DFT results

- MnAu2Ga in Fm-3m, +1.2% uniaxial strain along [110]: r2SCAN meta-GGA theoretical density 13.09 g/cm3, average distance from each atom to its closest neighbor 2.768 Å, shortest Au–X distance (X in the first shell) 2.767 Å, longest Au bond length in the first coordination shell 2.783 Å, mean transverse normal strain -0.505 %